First-principles data

Calculations on the 3R-CuInO₂(112̄0) surface (8.3 Å film) with DFT (PBEsol) yield an E_surf of 0.98 J/m2. With rev-vdW-DF2, we obtain for N(O) in AlOCl (Pmmn) (1 in 8) a substitution energy E_sub of 5.55 eV. In the lab, Bi2Te3 (R-3m) shows an electron affinity of 5.2 eV. Calculations on a 2D sheet of Bi₂Te₃ (R3̄m) (1 layer) with PBE+D3(BJ) yield an electron affinity (EA) of 4.32 eV. With DFT (PBEsol), we obtain for cubic BAs a ΔH_f of -0.03 eV atom⁻¹. Calculations on a film with its surfaces parallel to the (112̄0) planes of LiSn₂As₂ (about 8 Å thick) with HSE03 yield a theoretical band gap of 0.00 eV. Experimentally, the (110) surface of ZnTe (F-43m) has a surface energy of 0.56 J/m² ((110) face, fracture energy, fracture experiments). Calculations on the zinc-blende ZnTe(110) surface (8.7 Å film) with bond-order (force field) yield an E_surf of 0.74 J/m2. Calculations on the HfTiN(010) surface (Cmmm) (7.5 Å film) with PET-OMAD-S (machine-learned potential) yield an E_surf of 2.43 J/m2. Calculations on P(C) (next to 6 Nb) in TiNb₃Al₂C₂ (P3m1) (1 in 8) with DFT (PBE) yield a near-Fermi-level density of states (DOS, window half-width ≈ 0.4 eV) of 0.410 states/eV per atom. With rev-vdW-DF2, we obtain for a neutral Te vacancy (next to 3 Ge and 3 Sb) in YGe2SbTe5 (P3m1) (36-atom cell, from the pure elements) a defect formation energy of 2.26 eV. With PET-OMat-S (machine-learned potential), we obtain for Ge(Pt)⁰ in PtNiGeSi (P2₁/m) (32-atom cell, from the pure elements) a defect formation energy of 2.29 eV. With PW91, we obtain for Sn(Al) in D019 YAl₃ (1 in 18) (remark: doubtful: it includes the strain energy of another functional's geometry) a substitution energy E_sub of 0.23 eV. With LAK, we obtain for the R8 Si(101̄1) surface (R3̄) (15.1 Å film, hydrogen-capped) an E_vac − E_VBM of 4.42 eV. Calculations on Zr(Ta)⁰ in ZrTaC₂ (R3̄m) (28-atom cell) with r2SCAN meta-GGA yield a near-Fermi-level density of states (DOS, window half-width ≈ 0.4 eV) of 0.253 states/eV per atom. When SiO2 (amorphous, fused silica) is measured, the band gap is 9.0 eV (298 K). With PBE0@PBE, we obtain for α-cristobalite SiO₂ (P4₁2₁2) a theoretical largest spacing between adjacent energy levels near the Fermi level of 8.168 eV and a theoretical HOMO-LUMO energy gap ΔE_HL of 8.168 eV. Calculations on the AlB2-type CrB₂(112̄0) surface (P6/mmm) (7.4 Å film) with CHGNet 0.3.0 (machine-learned potential) yield an E_surf of 1.30 J/m2. Calculations on the ordered Hf₀.₆Zr₀.₄(001) surface (C2/m) (21.7 Å film) with DFT (PBE) yield a near-Fermi-level density of states (DOS, window half-width ≈ 0.2 eV) of 1.167 states/eV per atom. With optB88-vdW, we obtain for ordered WNbSe₀.₅S₁.₅Te₂ (P3m1) (remark: doubtful: it includes the strain energy of another functional's geometry) an alloy formation enthalpy from the P3m1 parent compounds WNbS₂Te₂ and WNbSe₂Te₂ of 5.894 meV per atom. With DFT (PBEsol), we obtain for Zr₄CAs₄ (I4/mmm) a volume of 25.7 Å3/atom. With r2SCAN+D3(BJ), we obtain for a 2D sheet of ordered MoS₁.₅Se₀.₅ (Cm) (1 layer) a mean nearest-neighbor separation of 2.420 Å, a height difference Δz between the highest and lowest atoms of 3.264 Å, a cell parameter a of 3.204 Å and a lattice parameter b of 5.544 Å. Calculations on Co3Ir (Pm-3m) with DFT (PBEsol) (remark: doubtful) yield a mixing energy relative to Ir and Co in the Fm3̄m structure of 29.23 meV per atom. Calculations on the WMo₂(010) surface (Cmmm) (19.8 Å film) with DFT-LDA yield an electron work function of 4.93 eV. Calculations on the full-Heusler FeCo₂Si(110) surface (5.9 Å film) with CHGNet 0.3.0 (machine-learned potential) yield an E_surf of 1.10 J/m2. Calculations on a neutral Na vacancy (site 2 of 2) in beta-NaS (P63/mmc) (32-atom cell, Na-rich) with PET-OMat-S (machine-learned potential) yield a defect formation energy of 2.09 eV. Calculations on Vac(Sb)⁰ in Sb₂S₃ (R3̄m) (under +1.5% of biaxial strain in the (0001) plane, 35-atom cell, S-rich) with PBE+D3(BJ) yield a defect formation energy of 1.19 eV.